FeRuSbO$_6$ [P4$_2$nm, no. 102]; r2SCAN+U; net magnetization 0.0 μB per atom
Cs$_2$NaCrCl$_6$ [Fm$\bar{3}$m, no. 225]; r2SCAN+rVV10; net magnetization 0.0 μB per atom
Sr2InAl3 [P63/mmc]; PBE; net magnetization 0.0 μB per atom
PbMnO$_3$ [P6$_3$/mmc, no. 194]; PBE; net magnetization 0.0 μB per atom
LiZrAu2Sn2 [I-42d]; r2SCAN; net magnetization 0.0 μB per atom
Na$_2$Li$_2$P$_2$S$_6$ [C2/m, no. 12]; r2SCAN; net magnetization 0.0 μB per atom
TlBaBO$_3$ [P$\bar{3}$m1, no. 164]; r2SCAN; net magnetization 0.0 μB per atom
AgAuS [Pbcm, no. 57]; r2SCAN+rVV10; net magnetization 0.0 μB per atom
PrSF [P4/nmm]; r2SCAN (remark: 4f moments left out); net magnetization 0.0 μB per atom
DyPd2Si [Pnma]; PBE (remark: 4f moments left out); net magnetization 0.0 μB per atom [lab value: saturation moment per atom 1.84 μB (Fe3C type)]
milotaite (PdSbSe); r2SCAN; net magnetization 0.0 μB per atom
SrIr$_2$P$_2$ [P3$_1$21, no. 152]; r2SCAN; net magnetization 0.0 μB per atom
Na$_2$Ti$_2$TeO$_8$ [C2/m, no. 12]; r2SCAN+rVV10; net magnetization 0.0 μB per atom
Ar$_2$FeScF$_6$ [Fm$\bar{3}$m, no. 225]; r2SCAN+U; net magnetization 0.0 μB per atom
Sr$_2$FeTiO$_6$ [P4/mmm, no. 123]; r2SCAN+U; net magnetization 0.0 μB per atom
Ti$_6$AlGeH$_2$ [Fm$\bar{3}$m, no. 225]; PBEsol; net magnetization 0.0 μB per atom